Se2Ti [R-3m] | DFT-LDA | N(E) within ~0.2 eV of E_F 0.319 states/eV per atom | average Fermi velocity 3.561 10⁵ m/s
CMoNTa [P3m1], (0001) plane strained biaxially by +1% | r²SCAN | cell volume per atom 10.9 Å³/atom
ordered Ta0.875Nb0.125 [Pmmm] | HSE | computed band gap 0.00 eV
ordered Ba0.5Ca0.5Pb2 [Pnma], (010) plane strained biaxially by +3% | GGA-PBEsol | N(E) within ~0.4 eV of E_F 0.547 states/eV per atom | half-trace of the in-plane stress tensor (compression negative) 1.647 GPa